First-principles data

Sn₂CuAg₅ in Fmm2; GGA-PBEsol; D(E) averaged from about 0.4 eV below to about 0.4 eV above EF: 0.270 states/eV per atom
face-centered cubic cobalt, substitutional Hf impurity (Hf(Co)), 1 out of 27; r2SCAN+rVV10; D(E) averaged from about 0.4 eV below to about 0.4 eV above EF: 0.759 states/eV per atom; spin polarization near the Fermi level: -65.39 %; total magnetization of the cell: 45.75 μ_B; maximum spin magnetic moment on a single atom: 1.972 μ_B
PVS4 in C2/m; LDA; D(E) averaged from about 0.4 eV below to about 0.4 eV above EF: 0.510 states/eV per atom; maximum spin magnetic moment on a single atom: 0.000 μ_B
In₃Pd₇ in C2/m, neutral missing Pd atom (v(Pd)) (site 1 of 4), 30-atom supercell; HSE; D(E) averaged from about 0.4 eV below to about 0.4 eV above EF: 0.245 states/eV per atom
FeBa₃N₃ in P6₃/m; BLYP; D(E) averaged from about 0.4 eV below to about 0.4 eV above EF: 0.296 states/eV per atom; maximum spin magnetic moment on a single atom: 1.466 μ_B
Ga₂CuSc in Cmcm; r²SCAN; D(E) averaged from about 0.4 eV below to about 0.4 eV above EF: 0.371 states/eV per atom
Ga₂Hf₅Sb in Fmmm, neutral Sb-on-Ga antisite defect (Sb(Ga)), 32-atom supercell; GGA-PBEsol; D(E) averaged from about 0.4 eV below to about 0.4 eV above EF: 0.878 states/eV per atom
In₂Pd₅Sc in I4/mmm, neutral In-on-Sc antisite defect (In(Sc)), 32-atom supercell; GGA-PBEsol; D(E) averaged from about 0.4 eV below to about 0.4 eV above EF: 0.333 states/eV per atom
Mo₃S₃I in R3̄, neutral S interstitial (Sᵢ), 28-atom supercell; r2SCAN-L; D(E) averaged from about 0.4 eV below to about 0.4 eV above EF: 0.490 states/eV per atom
Mn5Si3-type Zr5Si3 in P63/mcm; HSE12s+SOC; D(E) averaged from about 0.4 eV below to about 0.4 eV above EF: 0.395 states/eV per atom
WNbTa₂S₈ in P3m1; r2SCAN+rVV10; D(E) averaged from about 0.4 eV below to about 0.4 eV above EF: 0.490 states/eV per atom
GaMn₈Zr₃ in P3m1, neutral missing Zr atom (v(Zr)) (next to 1 Ga, 12 Mn and 3 Zr), 36-atom supercell; HISS; D(E) averaged from about 0.4 eV below to about 0.4 eV above EF: 0.409 states/eV per atom; spin polarization near the Fermi level: -17.90 %; maximum spin magnetic moment on a single atom: 3.684 μ_B
PbRu2ZrO6 in R3, neutral Zr vacancy, 40-atom cell; HSE; D(E) averaged from about 0.4 eV below to about 0.4 eV above EF: 0.093 states/eV per atom; spin polarization near the Fermi level: -95.62 %; total magnetization of the cell: 12 μ_B; maximum spin magnetic moment on a single atom: 1.229 μ_B
Zr₇Hf₂ in P6̄2m, Nb on the Hf site (Nb(Hf)), 1 out of 6; rVV10; D(E) averaged from about 0.4 eV below to about 0.4 eV above EF: 1.205 states/eV per atom
vanadium diselenide (VSe₂) in P6₃/mmc, neutral interstitial N atom (Nᵢ), 36-atom supercell; r2SCAN+D3(BJ)-ATM; D(E) averaged from about 0.4 eV below to about 0.4 eV above EF: 0.419 states/eV per atom; spin polarization near the Fermi level: 42.39 %; total magnetization of the cell: 9.262 μ_B; maximum spin magnetic moment on a single atom: 1.232 μ_B
4Hc-tantalum diselenide in P6₃mc; HSE06+D3(BJ); D(E) averaged from about 0.4 eV below to about 0.4 eV above EF: 0.550 states/eV per atom
Co₃Fe₅B₈ in Pm; r2SCAN+rVV10; D(E) averaged from about 0.4 eV below to about 0.4 eV above EF: 0.535 states/eV per atom; spin polarization near the Fermi level: -26.38 %; maximum spin magnetic moment on a single atom: 2.093 μ_B
Cu2Al3 in P-3m1, Ta substituting for Al (6-fold site), 1 in 27; r2SCAN+SOC; D(E) averaged from about 0.4 eV below to about 0.4 eV above EF: 0.302 states/eV per atom
CaYPd6 in P-6m2, neutral Ca interstitial, 24-atom cell; optB88-vdW; D(E) averaged from about 0.4 eV below to about 0.4 eV above EF: 0.404 states/eV per atom
Au₂Pd₃Ca in P6/mmm, La on the Ca site (La(Ca)), 1 out of 6; r2SCAN+SOC; D(E) averaged from about 0.4 eV below to about 0.4 eV above EF: 0.503 states/eV per atom
Sr2Pd4Zn5 in Fmmm; LDA; D(E) averaged from about 0.4 eV below to about 0.4 eV above EF: 0.355 states/eV per atom
molybdenum diarsenide (MoAs₂) in C2/m; OFR2; D(E) averaged from about 0.4 eV below to about 0.4 eV above EF: 0.398 states/eV per atom
Cu₂AgPd₃ in P3̄m1, neutral Pd-on-Ag antisite defect (Pd(Ag)), 54-atom supercell; vdW-DF3-opt2; D(E) averaged from about 0.4 eV below to about 0.4 eV above EF: 0.600 states/eV per atom
ZnAg₈Au₂ in C2/m; GAM; D(E) averaged from about 0.4 eV below to about 0.4 eV above EF: 0.261 states/eV per atom
tau4-Al₃FeSi₂ in Pbcn, Ni on the Fe site (Ni(Fe)), 1 out of 4; LDA; D(E) averaged from about 0.4 eV below to about 0.4 eV above EF: 0.236 states/eV per atom
Zr₃S₂Te₄ in P3m1, Se on the S site (Se(S)) (site 1 of 2), 12.5% Se doping; r2SCAN+D3(BJ)-ATM (remark: doubtful: the k-mesh, or the interpolation on it, may be too coarse); D(E) averaged from about 0.4 eV below to about 0.4 eV above EF: 0.191 states/eV per atom
C14 Laves phase Os₂Gd, neutral missing Os atom (v(Os)) (site 2 of 2), 36-atom supercell; r²SCAN; D(E) averaged from about 0.4 eV below to about 0.4 eV above EF: 0.829 states/eV per atom; spin polarization near the Fermi level: 3.66 %; total magnetization of the cell: 81.14 μ_B; maximum spin magnetic moment on a single atom: 7.176 μ_B
V2Ir3Zn in P4/mmm; HSE; D(E) averaged from about 0.4 eV below to about 0.4 eV above EF: 0.642 states/eV per atom
Co₂MgP₂ in I4/mmm, Pd on the Co site (Pd(Co)), 1 out of 10; GGA-PBEsol; D(E) averaged from about 0.4 eV below to about 0.4 eV above EF: 0.572 states/eV per atom
TiMo3 in Fm-3m; GGA-PBEsol; D(E) averaged from about 0.4 eV below to about 0.4 eV above EF: 0.795 states/eV per atom; mixing enthalpy (reference states: Mo and Ti, both in space group Im3̄m): -150.9 meV per atom
RuW₃Ta₄ in Pmmm, neutral missing Ta atom (v(Ta)) (next to 8 W), 32-atom supercell; GGA-PBEsol; D(E) averaged from about 0.4 eV below to about 0.4 eV above EF: 0.623 states/eV per atom
Sn₃Ta₂Se₁₀ in P3̄m1; r2SCAN+D3(BJ); D(E) averaged from about 0.4 eV below to about 0.4 eV above EF: 0.277 states/eV per atom